Calculated properties

We ran SOGGA11 on a neutral Ge-on-Ga antisite (site 2 of 3) in Ba4Ga3Ge (Pmm2) (32-atom cell, from the pure elements) (remark: doubtful: it includes the strain energy of another functional's geometry) and found that its defect formation enthalpy ΔHf is -0.64 eV.